With r2SCAN+U+rVV10, we obtain for PbTi₂Si₂O₂₅P₆ [R-3, No. 148] a compression modulus of 37 GPa.
Calculations on TaSb₂ [C2/m, No. 12] with r2SCAN meta-GGA yield a magnetic moment per atom of 0.00 μB per atom.